First-principles data

At the MACE-MPA-0 (machine-learned potential) level, Pd5Pt in P-62m shows an elastic constant C<sub>44</sub> of 40.24 GPa, a Poisson's ratio (Voigt–Reuss–Hill average) of 0.364, a longitudinal sound speed in the polycrystalline material of 4.135 km s⁻¹, a polycrystalline shear wave velocity of 1.913 km s⁻¹ and a Debye temperature (elastic) of 257.0 K.